Calculated properties

With ωB97X-D3(BJ), we obtain for gaseous AlH(OSiH3)⁺ (singlet, cation of: hydrido(siloxo)aluminium) a zero-point vibrational energy of 1.005 eV, a lowest harmonic frequency of 113 cm⁻¹ and an ω_max (harmonic) of 2323 cm⁻¹. With ωB97X-D3(BJ), we obtain for gaseous IrCp(CO)(PF3) (name: carbonyl(cyclopentadienyl)(trifluorophosphine)iridium) a zero-point vibrational energy of 2.863 eV. With ωB97X-D3(BJ), we obtain for gaseous SeBr4⁺ (doublet, rearranged, cation of: selenium tetrabromide) a zero-point vibrational energy of 0.086 eV and an ω_max (harmonic) of 356 cm⁻¹. With ωB97X-D3(BJ), we obtain for gaseous PbH2⁻ (doublet, anion of: lead dihydride) a zero-point vibrational energy of 0.225 eV.